Calculated properties

## loss of one H atom from adsorbed CCHCHCCCHO to the Mo(111) surface, leaving CCHCHCCCO* and H*
harmonic transition-state theory on RPBE//rev-vdW-DF2 results
decadic logarithm of the forward rate coefficient in s⁻¹ at 200 °C: 8.1
decadic logarithm of the forward rate coefficient in s⁻¹ at 300 °C: 9.0
decadic logarithm of the forward rate coefficient in s⁻¹ at 400 °C: 9.7
log10 of the backward rate constant in site⁻¹ s⁻¹ at 300 °C and unit coverages: 4.8

## reaction Ru(dmpd)2* + H* → Ru(dmpd)* + Hdmpd* on Ru(0001) precovered with 5.0 H per nm², 1.59 nm² cell, Hdmpd: 2,4-dimethyl-1,3-pentadiene, dmpd: 2,4-dimethylpentadienyl
harmonic transition-state theory on RPBE//rev-vdW-DF2 results
remark: the search may have missed a lower arrangement of the layer; the barrier may be too low, as DFT didn't follow the whole path; DFT didn't follow the whole path; may be too fast, as any rise to the separated fragments isn't counted
lg(kf/s⁻¹) at 200 °C, site-normalised, unit coverages: -1.6
lg(kf/s⁻¹) at 300 °C, site-normalised, unit coverages: 1.1
lg(kf/s⁻¹) at 400 °C, site-normalised, unit coverages: 2.9

## loss of one O atom from adsorbed OSiO to the Rh(211) surface, leaving SiO* and O*
harmonic transition-state theory on r2SCAN+rVV10//rev-vdW-DF2 results
remark: the same calculation in rev-vdW-DF2 missed its lab check on barriers; the slab's lower magnetic state isn't used
decadic logarithm of the forward rate coefficient in s⁻¹ at 200 °C: -3.7
decadic logarithm of the forward rate coefficient in s⁻¹ at 300 °C: -0.8
decadic logarithm of the forward rate coefficient in s⁻¹ at 400 °C: 1.3
log10 of the backward rate constant in site⁻¹ s⁻¹ at 300 °C and unit coverages: 2.3